DFT results

Ti6CoCu5 in #35; DFT-HSE06 (remark: doubtful: it includes the strain energy of another functional's geometry); ΔE_f: -0.06 eV atom⁻¹
CeHg in #221; SOGGA; ΔE_f: -0.25 eV atom⁻¹
FrInO2 in I-42d; DFT-r2SCAN; ΔE_f: -1.63 eV atom⁻¹
SrY2F8 in #5; DFT (LDA) (remark: doubtful: it includes the strain energy of another functional's geometry); ΔE_f: -4.33 eV atom⁻¹
ZrFeGa in #189; DFT (LDA) (remark: doubtful: it includes the strain energy of another functional's geometry); ΔE_f: -0.50 eV atom⁻¹
ordered In0.5Al0.5P0.25Sb0.75 in #8; r2SCAN+D3(BJ)-ATM+SOC (remark: doubtful: it includes the strain energy of another functional's geometry); ΔE_f: -0.26 eV atom⁻¹
SrNbIr in #129; DFT (LDA) (remark: doubtful: it includes the strain energy of another functional's geometry); ΔE_f: -0.27 eV atom⁻¹
Cu2ZnSiTe4 in #1; DFT-r2SCAN; ΔE_f: -0.23 eV atom⁻¹
ordered Sc4Te2.5S1.5Se in #1; DFT-r2SCAN; ΔE_f: -1.70 eV atom⁻¹
ThPo2Br2 in C2/m; DFT-HSE06 (remark: doubtful: it includes the strain energy of another functional's geometry); ΔE_f: -1.34 eV atom⁻¹
In2Te in #164; DFT-r2SCAN; ΔE_f: -0.28 eV atom⁻¹ [measured: In2Te (phase not stated): formation enthalpy = -19 kcal/mol (298 K)]
YNbIr2Sb2 in Pmn21; DFT-HSE06 (remark: doubtful: it includes the strain energy of another functional's geometry); ΔE_f: -1.01 eV atom⁻¹
Sc2MnRh3 in #164; DFT-r2SCAN; ΔE_f: -0.92 eV atom⁻¹
BSi2As in #122; LAK (remark: doubtful: it includes the strain energy of another functional's geometry); ΔE_f: -0.05 eV atom⁻¹
TiSn4S5Se5 in #8; r2SCAN+rVV10; ΔE_f: -0.67 eV atom⁻¹
ordered Sr0.5Ca0.5O2 in #12; SevenNet-0+D3(BJ) (machine-learned potential); ΔE_f: -2.03 eV atom⁻¹
ordered ZrSe0.25S0.75 in #5; DFT-PBEsol; ΔE_f: -1.72 eV atom⁻¹
RuRh2Pd in R-3m; DFT-HSE06 (remark: doubtful: it includes the strain energy of another functional's geometry); ΔE_f: 0.03 eV atom⁻¹
ordered YCdAl0.25Ga0.75 in #44; DFT-r2SCAN; ΔE_f: -0.53 eV atom⁻¹
CaAu5Ge2 in #71; rev-vdW-DF2 (remark: doubtful: it includes the strain energy of another functional's geometry); ΔE_f: -0.24 eV atom⁻¹
La4MoSeS2Te8 in #8; rev-vdW-DF2; ΔE_f: -0.95 eV atom⁻¹
TiPtCu4 in #216; DFT-r2SCAN; ΔE_f: -0.30 eV atom⁻¹
In3Te in #166; PET-MAD-S 1.6 (machine-learned potential); ΔE_f: -0.17 eV atom⁻¹
ScNbSi in #129; DFT-r2SCAN; ΔE_f: -0.69 eV atom⁻¹